Computed values

* zinc-blende HgS, substitutional sodium impurity at the mercury site (Na_Hg), 1 in 16: HSE06 hybrid DFT (remark: doubtful: it includes the strain energy of another functional's geometry) substitution energy -0.3 eV